Compound & System & Functional & Average distance between the defect H atom and 2 neighboring Al atoms [Å] & Total spin magnetic moment [μB] \\
\hline
2H-aluminum nitride & vacancy on the nitrogen sublattice paired with a hydrogen interstitial defect (V$_\text{N}$–H$_\text{i}$), q = -2, point group Cs & r2SCAN & 1.622 & 0 \\